DFT results

Crystal & System & Method & Remark & O-H distance in the transition state (breaking bond) [Å] & Magnitude of the transition state's imaginary frequency (rigid slab) [cm-1] & Net Bader charge on the adsorbate in the transition state [e] & Zero-point correction to the forward barrier [eV] \\
\hline
the reaction HCOOH* → HCOO* + H* on Mo(110) precovered with 1.7 (CH3)3CN per nm² & 1.75 nm² cell & rev-vdW-DF2 & further bonds break past the saddle & 1.25 & 1351 & -1.27 & -0.19 \\